DFT results

monoclinic ZrO<sub>2</sub> [P2<sub>1</sub>/c, monoclinic], strontium substituting for zirconium adjacent to nitrogen substituting for oxygen (Sr<sub>Zr</sub>–N<sub>O</sub>), charge +2, spin 1/2, on the O site with 3 Zr at a mean 2.09 Å, about C1 symmetry, nucleus: Zr with 7 O at 2.01 to 2.32 Å and 1 N at 2.63 Å, 2.63 Å from the atom with the most spin
functional: DD-PBE0 on HSE06 geometries
⁹¹Zr quadrupole coupling constant C<sub>Q</sub>: 54.3 MHz
Voronoi atomic spin population ρ: 0.000 electrons

zircon-type ZrSiO<sub>4</sub>, interstitial hydrogen adjacent to a vacant oxygen site (H<sub>i</sub>–Va<sub>O</sub>), charge -2, spin 1/2, about C1 symmetry, nucleus: Zr with 1 H at 1.87 Å and 6 O at 2.23 to 2.66 Å, with the most spin
functional: HSE06 hybrid DFT
remark: not checked against measurements
⁹¹Zr quadrupole coupling constant C<sub>Q</sub>: -20.6 MHz
η<sub>EFG</sub>: 0.86

HfZrO4 [Pc], La on Hf's site next to Ti on Hf's site, polar orthorhombic phase, Hf and Zr in alternate (001) planes, charge 0, spin 1/2, about C1 symmetry, nucleus: Zr with 7 O at 2.03 to 2.29 Å, 2.26 Å from the atom with the most spin
functional: HSE06 hybrid DFT
remark: not checked against measurements; a lower, rearranged state exists
⁹¹Zr quadrupole coupling constant C<sub>Q</sub>: -32.8 MHz
η<sub>EFG</sub>: 0.47